DFT results

He + Co system (two neutral atoms in free space), b = 0 trajectory on the lowest electronic state found, as a function of relative translational energy by scalar-relativistic ωB97M-V (remark: not checked against measurements) → apsis of the collision at 1000 eV 0.2203 Å, apsis of the collision at 3000 eV 0.1198 Å